Computed values

At the HSE06 hybrid DFT level, MnRe<sub>3</sub>Ga<sub>4</sub>Si<sub>4</sub> (I4mm) (+1.5% uniaxial strain along [110]) shows a computed minimum vertical band gap of 1.153 eV.